Task: estimate the r2SCAN+rVV10 result for the reaction Si-H* + BuSH → Si-SBu* + H2 (BuSH = butanethiol) on Si(100)-(2×1) with H-Si-Si-H surface dimers (one H per dimer atom) (1.18 nm² periodic slab model).
Answer: S–Si bond length of the newly formed bond in the product 2.14 Å